{"compound": "hexagonal Hf5ZrO6", "space_group": "P-6", "system": "[1-100], [0001] shear strain component = +3%", "method": "SevenNet-0 (machine-learned potential)", "frequency of the lowest Γ-point optical mode (negative values denote imaginary frequencies) [cm-1]": 80.43}
{"compound": "cubic Sr2AuP", "space_group": "Fm-3m", "method": "PET-MAD-S 1.6 (machine-learned potential)", "bulk modulus [GPa]": 47}
{"compound": "MnTa2O6", "space_group": "C2/m", "system": "on the lattice of MnV2O6", "method": "r²SCAN+rVV10", "net magnetic moment μ [μB per atom]": 0.6}
{"compound": "trigonal SrInAlGe2", "space_group": "P3m1", "method": "rev-vdW-DF2", "average DOS within approximately ±0.2 eV of the Fermi level [states/eV per atom]": 0.133}